the gas-phase dissociative ionization e⁻ + acac → CH3CCHC(O)CH3 + O⁺ + 2 e⁻, parent molecule: the neutral radical of the acetylacetonato ligand; ωB97M-V//ωB97X-D3(BJ) (remark: not checked against measurements; unsure, as CCSD(T) disagrees); reaction threshold energy from thermochemistry at 0 K 19.31 eV
gas-phase dissociative electron attachment e⁻ + IrMeF3 → IrMeF2 + F⁻; ωB97M-V//ωB97X-D3(BJ) (remark: not checked against measurements; a ground state's spin is unsure); reaction threshold energy from thermochemistry at 0 K -0.61 eV